First-principles data

## ZnRh₂Ca₂ [C2/c, no. 15]
r²SCAN results
shortest distance between two atoms: 2.514 Å

## Pb4SnSe4Te [Cm]
HSE06 results
shortest distance between two atoms: 3.016 Å

## Hg₃Se₂Te [Cc, no. 9]
r²SCAN results
shortest distance between two atoms: 2.668 Å

## Mg3HfTi2N6 [C2/m]
HSE06 results
shortest distance between two atoms: 2.088 Å